Formula; Symmetry; Case; Functional; Remark; Result
CoPO4; Pnma; -; hybrid DFT (HSE06); not the ground state; "lattice parameter a 9.592 Å; lattice constant b 5.892 Å; unit-cell edge length c 4.821 Å"
MgLaPtGe2; I-4m2; -; DFT (r2SCAN); -; "lattice parameter a 4.257 Å; unit-cell edge length c 11.07 Å"
CaGeO3 perovskite; Pnma; H substituting for O (5-fold site), 4.17% H; DFT (r2SCAN); -; "lattice parameter a 5.308 Å; lattice constant b 7.507 Å; unit-cell edge length c 5.278 Å; average distance from the impurity site to the 2 nearest atoms 1.911 Å; relative change in volume per atom 1.534 %"
alumina (Al2O3); Pbcn, No. 60; Pd replacing Al (PdAl), 1-in-16 replacement; hybrid DFT (HSE06); -; "lattice parameter a 7.083 Å; lattice constant b 4.813 Å; unit-cell edge length c 4.951 Å; average distance from the impurity site to the 6 nearest atoms 2.057 Å; relative change in volume per atom 1.989 %"